First-principles data

| Compound | Space group | Case | Functional | Remark | Substitutional energy [eV] |
|---|---|---|---|---|---|
| gamma-Ti3O5 | C2/c | Be substituting for O (site 1 of 3), 1 in 20 | r2SCAN+rVV10 | doubtful: it includes the strain energy of another functional's geometry | 6.35 |
| Au₂Yb | I4/mmm, #139 | yttrium substitutional on ytterbium, 1 in 9 | r²SCAN | doubtful | -0.37 |
| TiZrSe₄ | P2/m, #10 | platinum substitutional on titanium, 1 in 4 | r²SCAN | doubtful: it includes the strain energy of another functional's geometry | 3.11 |
| Zn₃PrP₃ | P6₃/mmc, #194 | gold substitutional on zinc (3-fold site), 1 in 18 | r²SCAN | doubtful: the cells may be in different spin or electronic states, so their differences needn't come from the stated change | 1.13 |
| Ni₂Pd₉Te | P4/mmm, #123 | manganese substitutional on palladium (site 2 of 4), 1 in 18 | GGA-PBEsol | - | -0.69 |
| NbHf₂VC₄ | P-1, #2 | chlorine substitutional on carbon (next to 3 Hf, 1 Nb and 2 V), 1 in 16 | HSE | doubtful: it includes the strain energy of another functional's geometry | 0.07 |
| 2H-CuAlO2 | P63/mmc | In substituting for Al, 1 in 18 | r2SCAN+rVV10 | - | 5.04 |
| SnCu₅As | P4/mmm, #123 | germanium substitutional on arsenic, 1 in 4 | GGA-PBEsol | - | 0.05 |
| WY₂O₆ | P4₂/mnm, #136 | strontium substitutional on yttrium, 1 in 8 | MS2 | doubtful: it includes the strain energy of another functional's geometry | 4.34 |
| SnSiGe₂ | Amm2, #38 | cobalt substitutional on silicon, 1 in 8 | HSE | doubtful: it includes the strain energy of another functional's geometry | 2.03 |
| BiBaK₂H | P2/m, #10 | rubidium substitutional on barium, 1 in 6 | GGA-PBEsol | doubtful | 1.01 |
| SnPdScLi | F-43m, #216 | lead substitutional on tin, 1 in 8 | r²SCAN | - | 0.65 |
| ScPdCuSn | F-43m | Si substituting for Sn, 1 in 8 | HSE | doubtful: it includes the strain energy of another functional's geometry | 0.35 |
| Ca2PdNi3As4 | P-4m2 | In substituting for Pd, 1 in 4 | r²SCAN | - | 1.10 |
| Ru₃Nb₂Ca | P4/mmm, #123 | manganese substitutional on ruthenium (14-fold site), 1 in 12 | MACE-MPA-0 (machine-learned potential) | - | 0.25 |
| Pt₃B | P6₃22, #182 | sulfur substitutional on boron, 1 in 6 | MACE-MPA-0 (machine-learned potential) | - | 1.38 |
| rock-salt CdSe | - | bromine substitutional on selenium, 1 in 16 | PET-OMat-S+D3(BJ) (machine-learned potential) | - | -0.77 |
| PbCr₂Tl₂O₈ | R-3m, #166 | tin substitutional on chromium, 1 in 4 | HSE | - | 4.50 |
| Pd₄LaP₂ | P4₂/mnm, #136 | arsenic substitutional on phosphorus, 1 in 8 | GGA-PBEsol | - | 0.37 |
| IrUSi₃ | I4mm, #107 | palladium substitutional on iridium, 1 in 5 | GGA-PBEsol | - | 0.89 |
| SnZn₅La₂ | P2₁/m, #11 | yttrium substitutional on lanthanum (15-fold site), 1 in 8 | HSE | doubtful: it includes the strain energy of another functional's geometry | 0.11 |
| A15 Nb₃Ge | Pm-3n, #223 | nickel substitutional on germanium, 1 in 8 | r²SCAN | - | 1.40 |
| FeNaCs₂Br₆ | I4/mmm, #139 | radium substitutional on cesium, 1 in 6 | GGA-PBEsol | not the ground state | -2.27 |
| Ni₂W₃N | P4₁32, #213 | phosphorus substitutional on nitrogen, 1 in 4 | LDA | doubtful: it includes the strain energy of another functional's geometry | 4.23 |